* amorphous MoO3 slab with a surface OH density of 4.1 per nm², modeling the native oxide on molybdenum, reaction O-H* + Ru(tmm)(CO)3 → O-Ru(CO)3(tmm·H)* (Ru(tmm)(CO)3 = tricarbonyl(trimethylenemethane)ruthenium) at a full inhibitor layer of aniline (bound by aniline + OH* → C6H6N* + H2O; 2.7 per nm²), 1.46 nm² supercell, gas pressure 10 Pa: transition-state theory on rev-vdW-DF2//r²SCAN+rVV10 (remark: not checked against measurements; a structure isn't fully relaxed; a surface atom is drawn up, over an unknown barrier; from a constrained structure, not a true saddle; one patch of a glass that a learned potential made; the product can fall back, so it assumes a further step that takes 1 s; with estimated vibrations) log10 of the net turnover frequency in s⁻¹ at 150 °C, neglecting competing reactions -16.8, log10 of the net turnover frequency in s⁻¹ at 250 °C, neglecting competing reactions -16.1, log10 of the net turnover frequency in s⁻¹ at 350 °C, neglecting competing reactions -15.7
* a-HfO2 with an OH site density of 6.7 sites/nm², reaction [C6H6N]* + Hf(OiPr)4 → OiPr* + [C6H6N]Hf(OiPr)3 (Hf(OiPr)4 = tetraisopropoxohafnium) at a full inhibitor layer of aniline (bound by aniline + OH* → C6H6N* + H2O; 4.2 per nm²), less one molecule per cell,, supercell area of 1.19 nm²: ωB97M-V//r²SCAN+rVV10 (remark: not checked against measurements; crowded by its periodic images; from a constrained structure, not a true saddle; one patch of a glass that a learned potential made) reaction barrier from the adsorbed state 0.48 eV
* clean Ru(0001), tricarbonyl(trimethylenemethane)ruthenium adsorbed on a full inhibitor layer of benzoic acid (bound by PhCOOH → C7H5O2* + ½ H2; 1.9 per nm²), supercell area of 1.57 nm²: rev-vdW-DF2//r²SCAN+rVV10 (remark: not checked against measurements) molecular ΔE_ads (negative for binding) -0.53 eV
* pristine (100) surface of TiN, reaction C7H5O2* → C7H5O* + O* at a full inhibitor layer of benzoic acid (bound by PhCOOH → C7H5O2* + ½ H2; 5.6 per nm²), supercell area of 1.78 nm²: transition-state theory on r²SCAN+rVV10 (remark: this method missed its lab check on layers' densities and losses; faster ways of decomposing weren't searched; the product can fall back, so it assumes a further step that takes 1 s; the products may lie far above their lowest places; with estimated vibrations) log10 of the net turnover frequency in s⁻¹ at 150 °C, neglecting competing reactions -27.3, log10 of the net turnover frequency in s⁻¹ at 250 °C, neglecting competing reactions -22.1, log10 of the net turnover frequency in s⁻¹ at 350 °C, neglecting competing reactions -18.6, log10 of the net turnover frequency in s⁻¹ at 450 °C, neglecting competing reactions -16.1
* a-SiO2 with an OH site density of 4.1 sites/nm², HfCl4 adsorbed on a full inhibitor layer of octylphosphonic acid (bound by OctPO3H2 + OH* → PC8H18O3* + H2O; 4.1 per nm²), 1.45 nm² supercell, gas pressure 10 Pa: transition-state theory on optB88-vdW//r²SCAN+rVV10 (remark: not checked against measurements; one patch of a glass that a learned potential made; the slab has a lower form; with estimated vibrations) log10(θ) at adsorption-desorption equilibrium for the intact molecule, 250 °C, reactions ignored -7.3
* clean W(110), triisobutylaluminium adsorbed on a full inhibitor layer of butanethiol (bound by BuSH → C4H9S* + ½ H2; 6.1 per nm²), 1.48 nm² supercell, gas pressure 10 Pa: transition-state theory on optB88-vdW//r²SCAN+rVV10 (remark: not checked against measurements; with estimated vibrations) log10(θ) at adsorption-desorption equilibrium for the intact molecule, 250 °C, reactions ignored -8.9
* amorphous Si3N4 with 4.3 NH2 and 4.3 NH per nm², carrying the product of Ru(PhEt)(Et-chd) → Ru(PhEt)* + Et-chd, reaction Ru(PhEt)* + H2 → Ru(PhEt)(H2) (which leaves the surface, with the co-reactant's H-H bond parted), 1.16 nm² cell, gas at 10 Pa: transition-state theory on HSE06-D3(BJ)//r²SCAN+rVV10 (remark: not checked against measurements; a higher saddle may lie on the way; a lower path may exist; a spin crossing wasn't calculated; an upper limit; includes a rearrangement of the surface; its edge-sharing tetrahedra may be unusually reactive; its electronic state is in doubt; one patch of a glass that a learned potential made; the precursor's own reaction is doubtful; the reference surface relaxed to a lower form; the slab has a lower form; the surface rearranged as it relaxed) kB T² d ln k/dT for the reaction from the adsorbed state at 250 °C 0.54 eV, log10[k(250 °C)/s⁻¹] for the adsorbed precursor state reacting 5.5
* bare Cu(111), reaction [C2H3O2]* + CoCp(CO)2 → [C2H3O2]Co(C5H5)(CO)* + CO (CoCp(CO)2 = dicarbonyl(cyclopentadienyl)cobalt) at a full inhibitor layer of acetic acid (bound by AcOH → C2H3O2* + ½ H2; 6.7 per nm²), less one molecule per cell,, 1.48 nm² cell, gas at 10 Pa: transition-state theory on optB88-vdW//r²SCAN+rVV10 (remark: not checked against measurements; its electronic state is in doubt; with estimated vibrations) kB T² d ln k/dT for the reaction from the adsorbed state at 250 °C 1.75 eV, log10[k(250 °C)/s⁻¹] for the adsorbed precursor state reacting -4.3, log10 of the rate constant of the reverse reaction in s⁻¹ at 250 °C 11.3, log10 of the reaction probability at 250 °C -15.0